2H-aluminum nitride, Mg-for-Al substitution complexed with a S-for-N substitution, charge +1, spin 1/2, about Cs symmetry
functional: DD-PBE0 on HSE06 geometries
net spin on all the Al atoms: 0.00 electrons
net spin on all the Mg atoms: 0.03 electrons
net spin on all the N atoms: 0.92 electrons
net spin on all the S atoms: 0.05 electrons

β-silicon nitride (P63/m), Al-for-Si substitution complexed with an Al-for-Si substitution, charge -1, spin 1/2, about Cs symmetry
functional: PBEsol on HSE06 geometries
net spin on all the Al atoms: 0.00 electrons
net spin on all the N atoms: 0.98 electrons
net spin on all the Si atoms: 0.01 electrons

α-Al2O3 (R-3c), Mo on Al's site, charge +1, spin 1, about C1 symmetry
functional: DFT-HSE06
net spin on all the Al atoms: 0.04 electrons
net spin on all the Mo atoms: 1.58 electrons
net spin on all the O atoms: 0.38 electrons

4H-silicon carbide, Al-for-Si substitution complexed with F in an interstitial position, 4H polytype, charge -1, spin 1/2, on the hexagonal site of Si, about C1 symmetry
functional: r2SCAN on HSE06 geometries
remark: this charge is never the stable one
net spin on all the Al atoms: 0.04 electrons
net spin on all the C atoms: 0.86 electrons
net spin on all the F atoms: 0.06 electrons
net spin on all the Si atoms: 0.04 electrons

α-gallium nitride, Al-for-Ga substitution complexed with a Be-for-Ga substitution, charge 0, spin 1/2, about Cs symmetry
functional: PBEsol on HSE06 geometries
net spin on all the Al atoms: 0.00 electrons
net spin on all the Be atoms: 0.00 electrons
net spin on all the Ga atoms: 0.01 electrons
net spin on all the N atoms: 0.99 electrons

ordered Hf0.5Zr0.5O2 (Pc), Al-for-Hf substitution complexed with an Y-for-Zr substitution, polar orthorhombic phase, Hf and Zr in alternate (001) planes, charge -1, spin 1/2, about C1 symmetry
functional: r2SCAN on HSE06 geometries
remark: this charge is never the stable one
net spin on all the Al atoms: -0.01 electrons
net spin on all the Hf atoms: -0.01 electrons
net spin on all the O atoms: 1.03 electrons
net spin on all the Y atoms: 0.00 electrons
net spin on all the Zr atoms: -0.01 electrons

bixbyite indium oxide, Al-for-In substitution complexed with a Ga-for-In substitution, charge +1, spin 1/2, on the In site with 6 O at a mean 2.18 Å and the In site with 6 O at a mean 2.19 Å, about C1 symmetry
functional: DFT-HSE06
net spin on all the Al atoms: -0.01 electrons
net spin on all the Ga atoms: -0.01 electrons
net spin on all the In atoms: -0.01 electrons
net spin on all the O atoms: 1.03 electrons

α-quartz germanium dioxide, Al-for-Ge substitution complexed with a N-for-O substitution, charge 0, spin 1, about C1 symmetry
functional: DD-PBE0 on HSE06 geometries
net spin on all the Al atoms: 0.00 electrons
net spin on all the Ge atoms: 0.00 electrons
net spin on all the N atoms: 1.86 electrons
net spin on all the O atoms: 0.14 electrons

monoclinic ZrO2 (P21/c), Al on Zr's site next to N on O's site, charge -1, spin 1/2, on the O site with 3 Zr at a mean 2.09 Å, about C1 symmetry
functional: r2SCAN on HSE06 geometries
remark: this charge is never the stable one
net spin on all the Al atoms: -0.01 electrons
net spin on all the N atoms: 0.87 electrons
net spin on all the O atoms: 0.14 electrons
net spin on all the Zr atoms: -0.01 electrons

Si2N2O (Cmc21), Al on Si's site next to Al on Si's site, charge -1, spin 1/2, about C1 symmetry
functional: DFT-HSE06
net spin on all the Al atoms: 0.00 electrons
net spin on all the N atoms: 0.94 electrons
net spin on all the O atoms: 0.05 electrons
net spin on all the Si atoms: 0.01 electrons